DFT results

When D023 zirconium trialuminide (space group I4/mmm) (D0_23 structure) is calculated with r²SCAN + spin-orbit coupling (remark: not checked against measurements), the total EPC strength λ is 0.184, the transport e-ph coupling strength in the a direction, λtr,a is 0.196, the transport electron-phonon coupling constant λtr along c is 0.203 and the logarithmic mean phonon energy, ω_log is 26.5 meV. We ran r2SCAN on Heusler LuCu2In (remark: not checked against measurements) and found that its total EPC strength λ is 0.325, its transport EPC constant λtr is 0.350 and its logarithmic mean phonon energy, ω_log is 10.9 meV. When hexagonal WRh3 (space group P63/mmc) is calculated with PBEsol (remark: not checked against measurements), the total EPC strength λ is 0.372, the transport e-ph coupling strength in the a direction, λtr,a is 0.359, the transport electron-phonon coupling constant λtr along c is 0.371 and the logarithmic mean phonon energy, ω_log is 21.6 meV. When hcp Zn (space group P63/mmc) is calculated with r2SCAN (remark: not checked against measurements), the total EPC strength λ is 0.532, the transport e-ph coupling strength in the a direction, λtr,a is 0.432, the transport electron-phonon coupling constant λtr along c is 0.820 and the logarithmic mean phonon energy, ω_log is 9.40 meV. Experiment gives it an electron–phonon coupling constant of 0.38 (hcp).